{"compound": "BaGa2Ge2", "space_group": "I4/mmm", "method": "PET-OMat-S (machine-learned potential)", "elastic constant C44 [GPa]": 10.43, "Poisson's ratio (Hill average)": 0.383, "longitudinal speed of sound in a polycrystal [km/s]": 3.257, "transverse speed of sound in a polycrystal [km/s]": 1.419, "elastic Debye temperature [K]": 164.7}